We ran PBEsol on Sc3In2YN6 [P-3m1] and found that its calculated energy gap is 0.75 eV.
We ran PBEsol on Al5N2P2Sb [R3m] (+0.75% uniaxial strain along [11-20]) and found that its calculated energy gap is 0.00 eV.
We ran optB88-vdW on CuAg2W [Pmmm] and found that its calculated energy gap is 0.00 eV.
When CdSnSe2 [C2/m] is calculated with HISS, the calculated energy gap is 0.00 eV.
When Ag2Te2S [C2/m] is calculated with HSE06, the calculated energy gap is 0.00 eV.
When Al3PdSr [Fmm2] is calculated with HSE06, the calculated energy gap is 0.00 eV.
We ran PBEsol+D3 on Al2PAs [P-4m2] (-3% biaxial strain in the (110) plane) and found that its calculated energy gap is 1.04 eV.
We ran HISS on SnCd3S4 [P4/mmm] (at the lattice parameters of Pb3SnS4) and found that its calculated energy gap is 0.00 eV.